Calculated properties

At the r2SCAN+rVV10 level, a surface O atom (bonded to Ti, and to Si of the adsorbate; accepting an H bond from O; 0.1 Å above the adsorbate-free surface's top heavy atom) beside the adsorbed product of the step O-H* + SiMe3(NMe2) → O-SiMe3* + HNMe2 on hydroxylated anatase TiO2(001) surface (4.7 terminal OH/nm²) (coverage 0.78 per nm²) (remark: the real surface's full reconstruction is left out; the product may have lower forms) shows a bond length O-Ti of 1.82 Å, a bond length O-Si (to the adsorbate) of 1.69 Å and a hydrogen-bond length from H to its acceptor (accepted from O) of 1.62 Å.